Simulation summary

Formula & System & Method & Remark & Carbon–oxygen bond length [angstrom] & Minimum bond distance r$_{min}$(C–C) [angstrom] & Longest C–C bond length [angstrom] & C(adsorbate)-O(surface) bond distance [angstrom] & Vertical offset Δz from the highest non-H atom of the pre-adsorption surface [angstrom] \\
\hline
amorphous SiO2 with 4.1 F per nm² & C atom (in C3H6O; bonded to O and 2 C, and to O of the surface) of reacted acetone (inserted into a surface Si-O bond), coverage 0.69 per nm² & r²SCAN+rVV10 & one small patch, and a learned potential made the glass; the surface is metastable, as it has a lower form; other products may be lower & 1.43 & 1.51 & 1.52 & 1.41 & -0.7 \\